DFT results

According to DD-r2SCANH with spin-orbit coupling, orthorhombic CaCs<sub>2</sub>Cl<sub>4</sub> (space group #63) has a minimum direct energy gap less the fundamental gap with the dielectric-dependent hybrid DD-r²SCANH of 0.00 eV.
At the DD-r2SCANH with spin-orbit coupling level, rhombohedral AlInLa<sub>2</sub>O<sub>6</sub> (space group #148) shows a minimum direct energy gap less the fundamental gap with the dielectric-dependent hybrid DD-r²SCANH of 0.12 eV.
According to DD-r2SCANH with spin-orbit coupling, orthorhombic RbAsO<sub>2</sub> (space group #57) has a minimum direct energy gap less the fundamental gap with the dielectric-dependent hybrid DD-r²SCANH of 0.00 eV.
At the DD-r2SCANH with spin-orbit coupling level, cubic BAs (space group #216) shows a minimum direct energy gap less the fundamental gap with the dielectric-dependent hybrid DD-r²SCANH of 2.00 eV.
According to DD-r2SCANH with spin-orbit coupling, rhombohedral Sn<sub>2</sub>Ba<sub>3</sub>O<sub>4</sub>Te<sub>3</sub> (space group #160) has a minimum direct energy gap less the fundamental gap with the dielectric-dependent hybrid DD-r²SCANH of 0.10 eV.
According to DD-r2SCANH, tetragonal NaKO (space group #129) has a minimum direct energy gap less the fundamental gap with the dielectric-dependent hybrid DD-r²SCANH of 0.10 eV.
According to DD-r2SCANH with spin-orbit coupling, tetragonal CuPbSeF (space group #129) has a minimum direct energy gap less the fundamental gap with the dielectric-dependent hybrid DD-r²SCANH of 0.32 eV.
At the DD-r2SCANH with spin-orbit coupling level, zinc-blende CdS shows a minimum direct energy gap less the fundamental gap with the dielectric-dependent hybrid DD-r²SCANH of 0.00 eV.
At the DD-r2SCANH with spin-orbit coupling level, monoclinic ZrLi<sub>2</sub>Br<sub>4</sub>Cl<sub>2</sub> (space group #9) shows a minimum direct energy gap less the fundamental gap with the dielectric-dependent hybrid DD-r²SCANH of 0.00 eV.
At the DD-r2SCANH level, chalcopyrite MgSiP2 (space group I-42d) shows a minimum direct energy gap less the fundamental gap with the dielectric-dependent hybrid DD-r²SCANH of 0.00 eV.
At the DD-r2SCANH level, ScNaSi<sub>2</sub>O<sub>6</sub> pyroxene shows a minimum direct energy gap less the fundamental gap with the dielectric-dependent hybrid DD-r²SCANH of 0.04 eV.
According to DD-r2SCANH with spin-orbit coupling, orthorhombic BeCsF<sub>3</sub> (space group #36) has a minimum direct energy gap less the fundamental gap with the dielectric-dependent hybrid DD-r²SCANH of 0.15 eV.
At the DD-r2SCANH with spin-orbit coupling level, monoclinic AgPS<sub>3</sub> (space group #12) shows a minimum direct energy gap less the fundamental gap with the dielectric-dependent hybrid DD-r²SCANH of 0.34 eV.
According to DD-r2SCANH with spin-orbit coupling, IrPSe (space group Pca21) has a minimum direct energy gap less the fundamental gap with the dielectric-dependent hybrid DD-r²SCANH of 0.85 eV.
At the DD-r2SCANH level, double perovskite ScLiK<sub>2</sub>F<sub>6</sub> shows a minimum direct energy gap less the fundamental gap with the dielectric-dependent hybrid DD-r²SCANH of 0.00 eV.
According to DD-r2SCANH, tetragonal Li<sub>3</sub>PS<sub>4</sub> (space group #121) has a minimum direct energy gap less the fundamental gap with the dielectric-dependent hybrid DD-r²SCANH of 0.00 eV.
According to DD-r2SCANH with spin-orbit coupling, tetragonal ZnCdMg<sub>4</sub>N<sub>4</sub> (space group #123) has a minimum direct energy gap less the fundamental gap with the dielectric-dependent hybrid DD-r²SCANH of 0.00 eV.
According to DD-r2SCANH with spin-orbit coupling, orthorhombic AuCuI<sub>2</sub> (space group #67) has a minimum direct energy gap less the fundamental gap with the dielectric-dependent hybrid DD-r²SCANH of 0.61 eV.
According to DD-r2SCANH with spin-orbit coupling, orthorhombic SnO (space group #29) has a minimum direct energy gap less the fundamental gap with the dielectric-dependent hybrid DD-r²SCANH of 0.51 eV.
At the DD-r2SCANH with spin-orbit coupling level, triclinic Al<sub>3</sub>AgS<sub>5</sub> (space group #1) shows a minimum direct energy gap less the fundamental gap with the dielectric-dependent hybrid DD-r²SCANH of 0.15 eV.
According to DD-r2SCANH with spin-orbit coupling, monoclinic CdBi<sub>2</sub>S<sub>4</sub> (space group #12) has a minimum direct energy gap less the fundamental gap with the dielectric-dependent hybrid DD-r²SCANH of 0.18 eV.
According to DD-r2SCANH with spin-orbit coupling, orthorhombic AgRbF<sub>2</sub> (space group #63) has a minimum direct energy gap less the fundamental gap with the dielectric-dependent hybrid DD-r²SCANH of 0.28 eV.
At the DD-r2SCANH level, rhombohedral NaF (space group #160) shows a minimum direct energy gap less the fundamental gap with the dielectric-dependent hybrid DD-r²SCANH of 0.00 eV.
At the DD-r2SCANH with spin-orbit coupling level, monoclinic BiLaOS<sub>2</sub> shows a minimum direct energy gap less the fundamental gap with the dielectric-dependent hybrid DD-r²SCANH of 0.00 eV.